First-principles data

According to PBEsol on HSE06 geometries, the complex formed by Y incorporated on the Al sublattice and Y incorporated on the Al sublattice in alpha-Al2O3 (charge +1, spin 1/2, about C1 symmetry, nucleus: Al with 6 O at 1.85 to 1.97 Å, 1.88 Å from the atom with the most spin) (remark: the isotropic part lacks core polarization) has an a_iso(²⁷Al) of -11.0 MHz and a ²⁷Al anisotropic hyperfine constant b (A∥ = a + 2b) of 0.56 MHz. According to PBEsol on HSE06 geometries, the complex formed by a native N interstitial and Sc incorporated on the Al sublattice in AlN (charge 0, spin 1/2, about Cs symmetry, nucleus: Al with 4 N at 1.87 to 1.90 Å, 4.49 Å from the atom with the most spin, mean of 2 alike) (remark: the isotropic part lacks core polarization) has an a_iso(²⁷Al) of 16.0 MHz and a ²⁷Al anisotropic hyperfine constant b (A∥ = a + 2b) of 1.62 MHz.